Task: estimate the AM05 result for Sr6Ir3Zn2Cd (Cm).
Answer: density of states within about 0.4 eV of the Fermi level 0.595 states/eV per atom

Q: What does PBEsol give for Sr5CaAg4Zn2 (C2/m) (external pressure of 2 GPa)?
A: The density of states within about 0.4 eV of the Fermi level is 0.715 states/eV per atom.

Task: estimate the PBEsol result for CaIr2Ge2 (Fmmm).
Answer: density of states within about 0.4 eV of the Fermi level 0.304 states/eV per atom and highest zone-centre vibration of the computed cell 283.5 cm⁻¹

Q: What does HSE06 give for Nb2VC3 (P4/mmm)?
A: The density of states within about 0.4 eV of the Fermi level is 0.370 states/eV per atom.

Q: What does LDA give for TaSnSe2 (P-6m2)?
A: The density of states within about 0.4 eV of the Fermi level is 0.431 states/eV per atom.

Q: What does r2SCAN give for Ti2SSeTe2 (P3m1)?
A: The density of states within about 0.4 eV of the Fermi level is 0.466 states/eV per atom.

Task: estimate the OFR2 result for MgLu3O (Pm-3m).
Answer: density of states within about 0.4 eV of the Fermi level 0.591 states/eV per atom

Q: What does r2SCAN give for Cd3Pt2Au (P4/mmm)?
A: The density of states within about 0.4 eV of the Fermi level is 0.264 states/eV per atom and the highest zone-centre vibration of the computed cell is 170.0 cm⁻¹.